{"compound": "BiAg4Ba2As3", "space_group": "#115", "system": "neutral Ag vacancy defect (Vac_{Ag}) (site 1 of 3), 30-atom simulation cell", "method": "HSEsol", "electronic density of states near the Fermi level (within about 0.4 eV) [states/eV per atom]": 0.290}